First-principles data

A neutral titanium-on-vanadium antisite defect in a sheet of TiV2Se6 (27-atom supercell) was studied in DFT-PBEsol, where its density of electronic states g(E) within roughly 0.4 eV on either side of the Fermi level equals 0.517 states/eV per atom, its spin polarization P close to the Fermi level equals 9.57 % and its maximum atom-resolved spin moment equals 0.764 μ_B.